DFT results

Formula & Space group & System & Method & Remark & Result \\
\hline
Mg segregated at the Σ9 (114)[1-10] symmetric tilt grain boundary in fcc Rh & - & substituted for the most compressed Rh atom, one solute atom per 1.23 nm² of grain boundary & DFT-r2SCAN & this method missed its lab check & segregation energy from substitutional solution in bulk rhodium (negative when the solute is bound) 0.08 eV \\
(101)-oriented alpha-cristobalite SiO2 with 4.9 Q3 Si-OH surface sites per nm² & - & band of the symmetric La-O stretch of OH bonded to La (one mode per cell) at the reacting site before the step La-O-H* + Hf(NMe2)4 → La-O-Hf(NMe2)3* + HNMe2 (earlier: LaCp3 binds at O-H and loses Cp as CpH, then H2O replaces the grafted group's Cp with OH, releasing CpH (twice)), 1.6 nm² surface cell & rev-vdW-DF2 & other bonds also changed, which the equation doesn't show & bond length averaged over the stretching bonds 2.229 Å \\
bare Cu(100) surface & - & C atom (bonded to 3 C) of intact adsorbed Ru(EtCp)2, adsorbed at a surface density of 0.99 × 10¹⁴ per cm² & r2SCAN+rVV10 & partly dissociated, with a bond stretched by over 18% & length of the shortest carbon–carbon bond 1.42 Å; maximum bond distance r_max(C–C) 1.50 Å; z − z(top heavy atom of the adsorbate-free surface) 2.3 Å \\
gaseous Te(NH2)(NHtBu) & - & name: amido(tert-butylamido)tellurium & ωB97X-D3(BJ) & - & smallest tellurium–nitrogen internuclear separation (central atom to ligand) 1.990 Å; longest Te–N distance from the central atom to a ligand 2.005 Å; θ_N-Te-N 106 ° \\
orthorhombic TiSi & Pnma & vacancy-mediated migration of La, Si-site substitution plus Si vacancy, b < c < a cell convention & PBEsol on r2SCAN geometries & not checked against measurements; the host rearranges differently round the pair and the lone vacancy; in the lowest pair an atom of Ti has filled the Si vacancy and left its own site empty & solute–vacancy binding energy (positive = attractive) 2.07 eV \\
hexagonal TaN & P-6m2 & I trapped at a vacancy of Ta & RPBE on rescaled r2SCAN geometries & not checked against measurements; the small cell strains the interstitial, raising its energy & log10 of the vacancy-to-host-atom ratio at which half of the iodine is trapped at 100 °C -132.5; log10 of the vacancy-to-host-atom ratio at which half of the iodine is trapped at 400 °C -73.5; log10 of the vacancy-to-host-atom ratio at which half of the iodine is trapped at 800 °C -46.2 \\
polar o-Hf0.5Zr0.5O2 co-doped on the cation sublattice with La (6.25%) and W (3.12%) & - & fully relaxed at zero stress, one Zr15Hf14La2WO64 special quasirandom structure, uniform switching path that exchanges the polar and spacer layers & HSE06 on r2SCAN+rVV10 geometries & - & computed bandgap energy (at the transition state) 4.21 eV \\
gas-phase reaction AlF3 + PH3 → Al(PH2)F2 + HF & - & - & ωB97M-V//ωB97X-D3(BJ) & this method missed its lab check on activation energies; the saddle lies below the separated products & 298 K activation enthalpy for the singlet channel measured from the separated-reactant asymptote 90.1 kJ/mol \\
vacant O site in amorphous In–Sn oxide (In:Sn = 5:1) & - & 18 potential electron traps sampled, Fermi level at the conduction band bottom & DD-PBE0 & a learned potential made the glass; not checked against measurements & proportion of sites with a stable charge of +2 100 % \\
Si0.5Ge0.5(100)-(2×1):H (one H per dimer atom) & - & etch step Cl2(g) → Cl (on the site's neighbour Ge) + Cl (on the site's own Si), with the surface's Si-Ge parted (the first reaction of Cl2 near the Si-Si back bond of (*Ge)(*GeH)(*Si)SiH), at a site with one Si that starts bonded to H at 1.49, Si at 2.36, Ge at 2.40 and Ge at 2.45 Å, 1.22 nm² cell & r2SCAN+rVV10 & one random arrangement of the alloy; so low a frequency is only rough & lower bound for the imaginary wavenumber at the transition state 123 1/cm \\
amorphous gallium zinc oxide with an atomic Ga:Zn ratio of 2:1 & - & Zn atom (bonded to 4 O at 1.92 to 2.24 Å), pristine structure from quench run 5 & DFT-r2SCAN & such values missed their lab check; a learned potential made the glass & ⁶⁷Zn quadrupole coupling constant (C_Q) 38.4 MHz; quadrupole asymmetry parameter η 0.50 \\
perovskite SrHfO3 with 1 Na for Sr and 1 F for O in 8 formula units & - & lowest arrangement found, stress-free, space group Pm, pseudocubic axes a ≤ b ≤ c & DFT (LDA) & not checked against measurements & lattice parameter a 4.027 Å; b 4.033 Å; lattice constant c 4.035 Å; V per formula unit 65.54 Å^3; mean interoctahedral B–X–B bond angle 155.2 °; max. cell-angle deviation from 90° 0.5 ° \\